## ZrCoGa2 [Cmcm], (010) surface, 9.4 Å film
r2SCAN+rVV10 results
surface energy: 2.03 J/m²

## Ga$_5$U$_3$ [Cmmm], Ga-site Ge (site 2 of 3), dopant: Ge, 10%
DFT (PBEsol) results
density of states within about 0.4 eV of the Fermi level: 1.466 states/eV per atom
spin polarisation near the Fermi level: 7.23 %
net spin moment of the cell: 4.525 μB
largest spin moment on one atom: 0.643 μB

## In$_4$Pd$_5$Pt$_4$ [P$\bar{1}$], In-site Zn, site fraction 1/8
r2SCAN meta-GGA results
lattice constant a: 4.097 Å
lattice constant b: 7.452 Å
lattice constant c: 7.461 Å
mean distance from the doped site to its 12 nearest neighbours: 2.822 Å
change in volume per atom: -1.437 %

## Ti4NbGe3 [I4/mcm], (101) surface, 4.5 Å film
DFT (PBEsol) results
surface energy: 1.97 J/m²

## Mg4La3 [I4/mmm]
r2SCAN meta-GGA results
lattice constant a: 3.497 Å
lattice constant c: 33.67 Å

## ThLa$_2$CaN$_4$(100) surface [I4/mmm], 7.7-Å-thick slab
HSEsol results
calculated band gap: 2.04 eV

## AgCa$_2$N(001) surface [Cmcm], 4.9-Å-thick slab
r2SCAN+D3(BJ) results
remark: doubtful
work function: 2.61 eV

## Ni$_2$PtCo$_3$Fe$_4$(010) surface [Amm2], 3.6-Å-thick slab
DFT (PBEsol) results
density of states within about 0.2 eV of the Fermi level: 1.327 states/eV per atom
spin polarisation near the Fermi level: -68.73 %
largest spin moment on one atom: 2.947 μB

## ordered Mg$_{0.25}$Cd$_{0.25}$Zn$_{0.5}$O [I$\bar{4}$2m], neutral Mg monovacancy, 32-atom host supercell
DFT (PBEsol) results
calculated widest gap near the Fermi level: 0.755 eV
calculated gap between filled and empty levels: 0.000 eV

## VScSb, (001) slab, about 13 Å thick, orientation given in the ordered crystal's axes, with hafnium in place of the outermost scandium
DFT (PBEsol) results
mean distance to the nearest neighbour: 2.720 Å
height between the outermost atoms: 11.19 Å
distance from a replaced site to the nearest atom of the rest of the film: 2.829 Å

## ordered Mg$_3$Ga$_{0.5}$Al$_{0.5}$ [P4/mmm]
HSE06 hybrid DFT results
density of states within about 0.4 eV of the Fermi level: 0.363 states/eV per atom

## Sn$_3$AgCu$_2$Sb$_3$ [R3]
DFT-LDA results
remark: doubtful: it includes the strain energy of another functional's geometry
energy of mixing from CuSnSb and AgSnSb in the P3m1 structure: 1.367 meV/atom

## Zn$_6$S$_5$Te [R3], S-site Se (site 3 of 3), site fraction 1/20
AM05 results
remark: doubtful: it includes the strain energy of another functional's geometry
substitution energy: 0.21 eV

## NiAs-type SnCu [P63/mmc], Ag substituting for Sn, 1 in 16
r2SCAN meta-GGA results
density of states within about 0.4 eV of the Fermi level: 0.302 states/eV per atom

## AlCrSe$_3$ [P2$_1$/m], two-dimensional crystal, 1-layer slab
HISS results
ionization potential: 6.49 eV

## NiCo$_3$Mn$_4$(110) surface [P4/mmm], 6.0-Å-thick slab
DFT (PBEsol) results
surface energy: 2.62 J/m²